Computed values

Q: What does r2SCAN+rVV10 give for Mn2Fe (space group C2/c)?
A: The calculated bandgap is 0.00 eV.